Simulation summary

| crystal | symmetry | case | functional | remark | result | lab value |
|---|---|---|---|---|---|---|
| In2Si5N8 | Pmn21 | - | DFT-r2SCAN | - | ρ 4.36 g/cm³; decomposition energy (negative if stable) 159 meV per atom; E_coh per atom 5.29 eV per atom | - |
| BaSrSn | Pnma | (001) surface | DFT-r2SCAN | on (001), N next to Ba and Sr, H to Ba and Sn | ΔE‡_diss from NH3(g) (r²SCAN) 0.08 eV; energy barrier for NH3 dissociation from the molecularly adsorbed state (r²SCAN) 0.78 eV; NH3 dissociation TS energy (r2SCAN) 0.08 eV | - |
| Bi7SbSi6O24 | No. 146 | - | DFT-HSE06 | - | theoretical direct band gap 5.25 eV; theoretical energy gap including spin-orbit interaction 4.60 eV; ρ 6.38 g/cm³; decomposition energy (negative if stable) 3 meV per atom | - |
| wolframite-type GaTaO4 | P2/c | - | DFT-r2SCAN | - | shear modulus μ 95 GPa; tensile modulus 250 GPa | - |
| scandium digermanate | No. 227 | - | DFT-r2SCAN | - | high-frequency dielectric constant ε∞ (r2SCAN) 4.40 | - |
| Ti5CN4 | No. 87 | - | DFT-r2SCAN | - | K0 289 GPa | - |
| Hf7TeO16 | No. 1 | - | DFT-r2SCAN | - | atomic volume 12 Å3/atom | - |
| La2Cu9Ti8Ru4O36 | No. 71 | (0 0 1) slab, slab: large | RPBE | - | ΔE_OOH* (RPBE) 3.87 eV | - |
| CuAlSiTe4 | I-4 | - | a search for surface states (r2SCAN+rVV10) | may differ on a face or cut of like energy; a learned potential puts a cut that couldn't be used 0.05 J/m² lower | theoretical surface electronic gap from a semilocal exchange-correlation functional 0.00 eV | - |
| CoGe | P-62m | - | DFT-r2SCAN | - | K0 176 GPa | - |
| CrCoP | No. 189 | (11-21) slab | RPBE | on the CrP side of (11−21), next to Co and Cr, at a higher saddle than the lowest, with the bond at 1.80 Å | RPBE energy of the N2 dissociation transition state relative to the gas-phase molecule and clean surface 1.86 eV | - |
| Co3AlSi5 | No. 15 | (3 1 0) slab, no spin | DFT-r2SCAN | - | surface energy 1.6 J m⁻² | - |
| CoNiB2 | Amm2 | - | DFT-r2SCAN | - | ρ 7.40 g/cm³; decomposition energy (negative if stable) 17 meV per atom; E_coh per atom 5.67 eV per atom; electronic DOS g(EF) 0.26 per eV per atom | - |
| PdIn3 | No. 62 | (1 0 1) slab | the study of adsorption in HSE06 (starting from r2SCAN's structures) | - | hybrid-DFT (HSE06) adsorption energy for *H 0.19 eV; adsorption energy E_ads of CO calculated with the HSE06 hybrid functional -0.54 eV; HSE06 adsorption energy of H relative to that of CO 0.73 eV | - |
| CrNb4S4 | No. 87 | (1 0 0) slab | DFT-r2SCAN | - | surface energy 0.8 J m⁻² | - |
| K15O8 | No. 216 | - | DFT-r2SCAN | - | formation energy per atom -1.1 eV per atom | - |
| Hf4BN3 | No. 221 | - | DFT-r2SCAN | - | ρ 13.15 g/cm³; decomposition energy (negative if stable) 0 meV per atom; E_coh per atom 7.42 eV per atom; electronic DOS g(EF) 0.26 per eV per atom | - |
| KV3Te3 | No. 2 | (0 1 0) slab | r2SCAN+rVV10 | - | IP 4.1 eV | - |
| dimagnesium silicate | No. 227 | - | HSEsol | - | theoretical direct band gap 7.12 eV; ρ 3.63 g/cm³; decomposition energy (negative if stable) 51 meV per atom | density = 3549 kg/m³ (spinel); Mg2SiO4 (forsterite, Pnma): band gap = 8.4 eV (single crystal) |
| Ag12Cd5AlSn5MoTe12Se12 | No. 5 | - | r2SCAN+rVV10 | - | shear modulus μ 12 GPa; tensile modulus 33 GPa | - |
| Ni6Hg2Cd2Zn3Al2 | No. 139 | - | DFT-r2SCAN | - | net spin moment 0.0 Bohr magnetons per atom | - |
| RbTi2O4 | No. 12 | - | DFT-r2SCAN | - | maximum on-site magnetic moment 0.19 μB; magnetic polarization J 0.00 T; E(lowest non-FM order) − E(FM) -32.5 meV per magnetic atom | - |
| Li2La5Y3Si6O24(O2) | No. 143 | - | DFT-r2SCAN | - | atomic volume 13 Å3/atom | - |
| La3Al8C8 | P-3m1 | - | DFT-r2SCAN | - | K0 133 GPa | - |